We ran mBEEF on SnAlIr4Sr4Si2 (space group #107) and found that its E_f is -0.61 eV/atom.